Ba2SrIn2As4 in P-1, neutral Ba vacancy, 36-atom cell, from the pure elements by HSE (remark: doubtful: it includes the strain energy of another functional's geometry) -> defect formation energy 4.28 eV
CoNi3Au2Cu2N2 in Fmmm by SevenNet-0 (machine-learned potential) -> shear modulus (Hill average) 37.18 GPa, Young's modulus (Hill average) 103.0 GPa, highest zone-centre vibration of the computed cell 494.9 cm⁻¹, energy of mixing from Ni2AuCuN and Co2AuCuN in the P4/mmm structure -7.283 meV/atom, Poisson's ratio (Hill average) 0.386, longitudinal speed of sound in a polycrystal 4.234 km/s